| formula | case | theory | remark | result |
|---|---|---|---|---|
| freestanding (111)-oriented monoclinic ZrO₂ (P21/c) thin film with a thickness of 6 cation layers | no adsorbates, 1 Al substituting for Zr and 1 H_i per 49 Å² supercell, dopants in the second cation plane | one-shot HSE06 on r2SCAN+rVV10 orbitals and geometries | not checked against measurements | E_sol (from α-Al2O3 and H₂O, releasing m-ZrO₂) 0.866 eV per Al |
| free-standing rutile (P42/mnm) GeO₂(110) slab with 6 cation layers | bare 2×1 supercell of 36 Å² with 2 Al substituting for Ge and 1 O vacancy, dopants in cation layer 2 from the surface | r2SCAN on r2SCAN+rVV10 geometries | not checked against measurements | solution energy (taking up corundum and giving off rutile GeO2) 0.565 eV per Al; change in vacuum-level offset upon doping (face nearer the dopants minus far face) -2.19 eV |